Q: What does DFT-PBEsol give for rock-salt strontium monosulfide(001) (14.9 Å film)?
A: The CBM depth below vacuum is 2.23 eV.